DFT-PBEsol predicts that Ti₃Au₂Ga (P4/mmm) has a bulk modulus B_0 of 149 GPa.
DFT-PBEsol gives Ca2ZnNSb (P4/mmm) a bulk modulus B_0 of 70 GPa.
PET-MAD-S 1.6 (machine-learned potential) predicts that TaRuCu₂ (I4/mmm) has a bulk modulus B_0 of 189 GPa.
DFT (LDA) gives chalcopyrite ZnGeSb₂ a bulk modulus B_0 of 55 GPa.